Computed values

compound & space group & system & functional & remark & result \\
\hline
Pd2Si & P-62m & Pt on Pd's site, the lowest of the inequivalent sites & RPBE on r2SCAN geometries & not checked against measurements & solution energy (against bulk Pt and bulk Pd) -0.12 eV \\
ion-pair production in the gas phase (e + Ru(CO)3(NH3) → NH3⁺ + Ru(CO)3⁻ + e) & - & - & CCSD(T)//ωB97X-D3(BJ) & not checked against measurements; some of this molecule's thresholds have a large triples correction & thermochemical threshold energy at 0 K 9.85 eV \\
magnesia (MgO) & - & complex formed by substitutional Ti on the Mg site and an interstitial H atom, charge 0, spin 1/2, about Cs symmetry, nucleus: O with 1 H at 2.01 Å, 5 Mg at 2.01 to 2.26 Å and 1 Ti at 2.15 Å, 2.15 Å from the atom with the most spin, mean of 2 alike & hybrid DFT (HSE06) & - & principal ¹⁷O hyperfine value (smallest in size) -1.14 MHz; principal ¹⁷O hyperfine value (middle in size) 7.08 MHz; principal ¹⁷O hyperfine value (largest in size) 8.17 MHz; core-polarization part of the isotropic ¹⁷O hyperfine coupling 0.34 MHz \\
Si0.5Ge0.5(100)-2×1 with one H saturating the dangling bond of each dimer atom & - & etch step (*Ge)(*Si)(*SiH)GeH + H2O(g) → (*Si)(*SiH)GeH(OH) + *GeH (H2O breaking the Ge-Ge back bond), reacting Ge with initial Ge–H 1.54 Å, Ge–Si 2.40 and 2.46 Å and Ge–Ge 2.44 Å, 2.44 Å bond cleaved, 1.22 nm² supercell & rev-vdW-DF2//r2SCAN+rVV10 & r2SCAN+rVV10 missed its lab check on barriers; one random arrangement of the alloy & activation barrier (from the adsorbed state) 1.69 eV; transition-state energy (relative to the separated reactants) 1.47 eV; reverse barrier 0.62 eV; overall barrier (largest rise from any state to a later one) 1.69 eV \\
amorphous Si3N4 with 4.3 NH2 and 4.3 NH per nm² & - & reaction NH2* + H2S → SH* + NH3 (surface group's replacement), 1.16 nm² cell & HSE06-D3(BJ)//r2SCAN+rVV10 & its edge-sharing tetrahedra may be unusually reactive; one patch of a glass that a learned potential made & calculated gap of the thin slab with its surface states (after the step, with any gaseous product gone) 4.52 eV; highest occupied level of the slab (after the step, with any gaseous product gone, relative to vacuum) -5.57 eV; lowest unoccupied level of the slab (after the step, with any gaseous product gone, relative to vacuum) -1.05 eV \\
HCOOH* → HCOO* + H* on Rh(211) at an hfac precoverage of 1.7 nm⁻² & - & 1.78 nm² cell, hfac: hexafluoroacetylacetonate & rev-vdW-DF2 & this method missed its lab check on clean surfaces' barriers; the layer has a lower arrangement that the search missed; the search may have missed a lower arrangement of the layer; the clean surface's cell may differ in width & energy of the transition state less that on the clean surface, both relative to the gas 0.05 eV \\
amorphous In-Zn oxide (In:Zn = 2:1) & - & O atom (neighbours In at 2.07 Å (which has 5 O), In at 2.19 Å (6 O), In at 2.29 Å (6 O), In at 2.40 Å (6 O)), defect-free, quenched sample 5, 1 eV broadening, energy scale calibrated to ZnO's measured peak & r2SCAN with half a core hole & not checked against measurements; a learned potential made the glass & peak cross-section of the O K-edge absorption (1st of 3 peaks) 0.88 Mb; peak cross-section of the O K-edge absorption (2nd of 3 peaks) 1.05 Mb; peak cross-section of the O K-edge absorption (3rd of 3 peaks) 1.09 Mb \\
zircon-type hafnium orthosilicate & - & substitutional Fe on the Hf site, charge -2, spin 2, about D2d symmetry, nucleus: O with 1 Si at 1.60 Å and 1 Hf at 2.03 Å, 2.39 Å from the atom with the most spin, mean of 4 alike & r2SCAN on HSE06 geometries & in a test radical the isotropic part was over 25% off the all-electron value & isotropic ¹⁷O hyperfine coupling a -6.41 MHz; axial ¹⁷O hyperfine coupling b (A∥ = a + 2b) -1.69 MHz \\